Crystal	Space group	System	Theory	Calculated band gap E_g [eV]
trigonal Pt2SnTe6	P-3m1, #164	-2% uniaxial strain along [1-100]	PBE+D3(BJ)	0.00